First-principles data

Within DFT-PBEsol, wakefieldite (yttrium vanadate) is found to have a lowest optical phonon at the zone centre (negative if imaginary) of 88.90 cm⁻¹, a mean electronic relative permittivity of 4.302, a long-wavelength refractive index (mean over directions) of 2.074 and a birefringence (extraordinary less ordinary index) of 0.209. In the lab, it shows a refractive index of 2.1 (tetragonal, single crystal, average index) and a size of the birefringence of 0.2268 (single crystal, at 589 nm, positive uniaxial). CaZnSn (space group #186) (pressurized to 1 GPa) was studied in DFT-PBEsol, where its lowest optical phonon at the zone centre (negative if imaginary) equals 92.00 cm⁻¹. Ti₂InGa (space group #123) was studied in MS1, where its volume equals 17.2 Å³ per atom. Within DFT-r2SCAN, AgInSb₂ (space group #25) is found to have a volume of 24.5 Å³ per atom. Sc5Ir (space group C2/m) was studied in DFT-HSE06, where its density of states within about 0.2 eV of the Fermi level equals 0.821 states/eV per atom. Sc5Co4Pd (space group P4/mmm) was studied in DFT-PBEsol, where its calculated band gap equals 0.00 eV. Pd₂CuAl₃ (space group #123) was studied in optB88-vdW, where its volume equals 14.1 Å³ per atom. Within optB88-vdW, Au₂AgSn₂ (space group #164) (in the unit cell of Pd₂AgSn₂) is found to have a calculated band gap of 0.00 eV.